r2SCAN predicts that NdO9Ta3 [No. 26] (without spin polarization) has a ρ of 7.71 g/cm3.
r2SCAN predicts that CoNdSi [No. 129] has a ρ of 6.56 g/cm3, an energy above the convex hull of competing phases of 14 meV atom⁻¹ and a DOS(E_F) of 0.14 per eV per atom.
r2SCAN gives AlP [Pm-3n] a ρ of 1.90 g/cm3, an energy above the convex hull of competing phases of 205 meV atom⁻¹ and an E_coh of 4.04 eV/atom. In the lab, AlP (cubic, F-43m) shows a density of 2.4 g/cm³ (300 K). In the lab, AlP (sphalerite, F-43m) shows a cohesive energy of 186.85 kcal/mol, or 4.0513 eV per atom (heat of atomization from formation and evaporation heats).
r2SCAN+rVV10 gives F7K2Pa [No. 15] a ρ of 4.95 g/cm3 and an E_coh of 5.29 eV/atom.
r2SCAN+rVV10 predicts that Lu2SeS2 [Pbcn] has a ρ of 6.97 g/cm3, an energy above the convex hull of competing phases of 61 meV atom⁻¹ and an E_coh of 5.80 eV/atom.
r2SCAN+U predicts that CuO3Ti [No. 2] has a ρ of 5.04 g/cm3 and an energy above the convex hull of competing phases of 40 meV atom⁻¹.
r2SCAN gives MoScW2 [No. 216] a ρ of 12.76 g/cm3, an energy above the convex hull of competing phases of 211 meV atom⁻¹, an E_coh of 6.19 eV/atom and a DOS(E_F) of 1.01 per eV per atom.
PBEsol predicts that RuScSi [No. 189] has a ρ of 6.40 g/cm3, an energy above the convex hull of competing phases of -98 meV atom⁻¹ and a DOS(E_F) of 0.29 per eV per atom.
r2SCAN gives Sr2HfTiO6 [Pc] a ρ of 6.43 g/cm3, an energy above the convex hull of competing phases of 11 meV atom⁻¹ and an E_coh of 6.71 eV/atom.
r2SCAN gives InO3Ta [No. 221] a ρ of 8.68 g/cm3, an energy above the convex hull of competing phases of 210 meV atom⁻¹, an E_coh of 6.06 eV/atom and a DOS(E_F) of 0.09 per eV per atom.
r2SCAN predicts that Cs2AgVSe2S2 [Fdd2] has a ρ of 4.08 g/cm3, an energy above the convex hull of competing phases of 17 meV atom⁻¹ and an E_coh of 3.58 eV/atom.
r2SCAN+D4 predicts that SW [No. 176] has a ρ of 8.56 g/cm3, an energy above the convex hull of competing phases of 321 meV atom⁻¹ and a DOS(E_F) of 0.49 per eV per atom.
r2SCAN gives LuMo3 [No. 129] a ρ of 10.48 g/cm3, an energy above the convex hull of competing phases of 69 meV atom⁻¹, an E_coh of 5.24 eV/atom and a DOS(E_F) of 0.34 per eV per atom.
r2SCAN gives AsB3P2 [No. 9] a ρ of 3.81 g/cm3, an energy above the convex hull of competing phases of 15 meV atom⁻¹ and an E_coh of 5.05 eV/atom.
r2SCAN predicts that AgCuPd2 [No. 194] has a ρ of 10.84 g/cm3, an energy above the convex hull of competing phases of 33 meV atom⁻¹, an E_coh of 3.80 eV/atom and a DOS(E_F) of 0.48 per eV per atom.
r2SCAN gives ordered Ta0.75Nb0.25N [No. 187] a ρ of 13.30 g/cm3, an energy above the convex hull of competing phases of 20 meV atom⁻¹, an E_coh of 7.52 eV/atom and a DOS(E_F) of 0.03 per eV per atom.
r2SCAN+rVV10 gives Bi23GdS6Se30 [No. 8] a ρ of 7.00 g/cm3, an energy above the convex hull of competing phases of 94 meV atom⁻¹ and an E_coh of 3.13 eV/atom.
r2SCAN predicts that ordered Sn0.1Ge0.9 [No. 2] has a ρ of 5.35 g/cm3, an energy above the convex hull of competing phases of 14 meV atom⁻¹ and an E_coh of 3.79 eV/atom.
r2SCAN+rVV10 predicts that In2Rb2SeTe3 [No. 42] has a ρ of 5.15 g/cm3, an energy above the convex hull of competing phases of 11 meV atom⁻¹ and an E_coh of 3.07 eV/atom.
r2SCAN gives Pb2VO4 [P42/mbc] a ρ of 7.94 g/cm3, an energy above the convex hull of competing phases of 85 meV atom⁻¹ and an E_coh of 4.94 eV/atom.
r2SCAN gives F20H7N4NaSc8 [No. 6] a ρ of 2.77 g/cm3, an energy above the convex hull of competing phases of 28 meV atom⁻¹ and an E_coh of 5.25 eV/atom.
r2SCAN+U predicts that K3MoO5 [No. 164] has a ρ of 2.76 g/cm3 and an energy above the convex hull of competing phases of 71 meV atom⁻¹.
r2SCAN predicts that CsAlTh2Ti2O10 [P21/c] has a ρ of 6.63 g/cm3, an energy above the convex hull of competing phases of 58 meV atom⁻¹ and an E_coh of 6.85 eV/atom.
LDA predicts that Zr12Si8SeS3 [P-1] has a ρ of 6.04 g/cm3, an energy above the convex hull of competing phases of 45 meV atom⁻¹ and a DOS(E_F) of 0.29 per eV per atom.
r2SCAN+D4 gives Ta2Nb3O11Cl2 [Amm2] a ρ of 5.24 g/cm3, an energy above the convex hull of competing phases of 57 meV atom⁻¹ and a DOS(E_F) of 0.21 per eV per atom.
r2SCAN predicts that CNScTa [No. 129] has a ρ of 9.36 g/cm3, an energy above the convex hull of competing phases of -3 meV atom⁻¹, an E_coh of 7.54 eV/atom and a DOS(E_F) of 0.15 per eV per atom.
r2SCAN predicts that Hf3O8Sr2 [No. 12] has a ρ of 7.07 g/cm3 and an E_coh of 7.11 eV/atom.
r2SCAN0 gives Ba31NO31Y [No. 99] a ρ of 6.05 g/cm3 and an energy above the convex hull of competing phases of 21 meV atom⁻¹.
r2SCAN predicts that CdLa2P4 [No. 4] has a ρ of 5.12 g/cm3 and an E_coh of 4.29 eV/atom.
r2SCAN predicts that GaPt2Sb [No. 59] has a ρ of 12.85 g/cm3, an energy above the convex hull of competing phases of 42 meV atom⁻¹, an E_coh of 4.74 eV/atom and a DOS(E_F) of 0.37 per eV per atom.
r2SCAN predicts that BiKNiO3 [No. 11] has a ρ of 6.07 g/cm3, an energy above the convex hull of competing phases of 140 meV atom⁻¹ and an E_coh of 3.95 eV/atom.
r2SCAN+rVV10 predicts that Cu2SiSe3 [Cmc21] has a ρ of 5.32 g/cm3 and an E_coh of 3.87 eV/atom. In experiments on Cu2SiSe3 (β, monoclinic, Cc), the density is 5.237 g/cm³ (X-ray density).